First-principles data

At the PBE0-D3(BJ)//ωB97X-D3(BJ) level, the gas-phase dissociative ionization e⁻ + ZnMe(vinyl) → ZnMe + C2H3⁺ + 2 e⁻ (remark: not checked against measurements) shows a thermochemical threshold at 0 K of 12.04 eV.

According to CCSD(T)//ωB97X-D3(BJ), the gas-phase dissociative electron attachment e⁻ + GeHMe → GeH + CH3⁻ (remark: not checked against measurements) has a thermochemical threshold at 0 K of 2.63 eV.

According to PBE0-D3(BJ)//ωB97X-D3(BJ), the gas-phase ion-pair formation e⁻ + MeSH → CH2SH⁺ + H⁻ + e⁻ (parent molecule: methanethiol) (remark: not checked against measurements) has a thermochemical threshold at 0 K of 10.96 eV.

At the B2GP-PLYP-D3(BJ)//ωB97X-D3(BJ) level, the dissociative (e,2e) ionization of gas-phase CoCl2(NH3) to NH3⁺ and neutral CoCl2 (remark: not checked against measurements) shows a thermochemical threshold at 0 K of 11.15 eV.

According to PBE0-D3(BJ)//ωB97X-D3(BJ), the gas-phase dissociative ionization e⁻ + Te(OMe)2 → Te(OMe) + OCH3⁺ (rearranged) + 2 e⁻ (remark: not checked against measurements) has a thermochemical threshold at 0 K of 9.56 eV.

According to r2SCAN-D4//ωB97X-D3(BJ), the gas-phase dissociative ionization e⁻ + GaCpMe2 → GaMe2 + Cp⁺ + 2 e⁻ (remark: not checked against measurements) has a thermochemical threshold at 0 K of 11.02 eV.

According to PBE0-D3(BJ)//ωB97X-D3(BJ), the gas-phase reaction e + NbOF → NbF + O⁺ + 2e (remark: not checked against measurements) has a thermochemical threshold at 0 K of 21.09 eV.

At the r2SCAN-D4//ωB97X-D3(BJ) level, the Fe(CO)2 + Cl⁻ channel of DEA to gaseous FeCl(CO)2 (remark: not checked against measurements; the double hybrid and the other functionals disagree; a ground state's spin is unsure) shows a thermochemical threshold at 0 K of 0.80 eV.

According to ωB97M-V//ωB97X-D3(BJ), the gas-phase reaction e + SnBrI2 → SnI2 + Br⁺ + 2e (remark: not checked against measurements) has a thermochemical threshold at 0 K of 13.26 eV.

At the B2GP-PLYP-D3(BJ)//ωB97X-D3(BJ) level, the gas-phase dissociative ionization e⁻ + Sn(CH2SiMe3)Cl3 → Sn(CH2SiMe3)Cl2⁺ + Cl + 2 e⁻ (remark: not checked against measurements) shows a thermochemical threshold at 0 K of 11.03 eV.

At the PBE0-D3(BJ)//ωB97X-D3(BJ) level, the gas-phase dissociative electron attachment e⁻ + ZrCpCl2 → ZrCpCl + Cl⁻ (remark: not checked against measurements) shows a thermochemical threshold at 0 K of 1.54 eV.

At the ωB97M-V//ωB97X-D3(BJ) level, the gas-phase reaction e + PdO2 → PdO + O⁺ + 2e (remark: not checked against measurements; a ground state's spin is unsure; spin-contaminated) shows a thermochemical threshold at 0 K of 16.07 eV.